Simulation summary

Ba2Au3Zn4Sn (P-4m2, no. 115); r2SCAN (remark: metallic, and in good metals electrons carry most of the heat); K/G: 3.80; longitudinal acoustic velocity: 3.07 km s⁻¹; shear wave velocity: 1.35 km s⁻¹; average sound speed v_avg: 1.53 km s⁻¹; Debye temperature θ_D: 159 K; κ_L,min: 0.39 W/(m K)
C13H13IO4S (P-1, no. 2); r2SCAN+rVV10; E_f: -0.22 eV/atom